{"formula": "rhombohedral NaScNCl", "sg": "R3m", "case": "v_N×, 52-atom cell", "xc": "HSEsol", "theoretical maximum bandgap in the neighbourhood of the Fermi energy [eV]": 2.031, "theoretical E_LUMO − E_HOMO [eV]": 0.757, "total spin magnetic moment of the cell [μ_B]": 1, "largest local magnetic moment (spin contribution) [μ_B]": 0.084}
{"formula": "tetragonal CaPd2Si2(100) surface", "sg": "I4/mmm", "case": "4.2 Å film", "xc": "LDA", "remark": "doubtful", "average DOS within approximately ±0.2 eV of the Fermi level [states/eV per atom]": 0.667}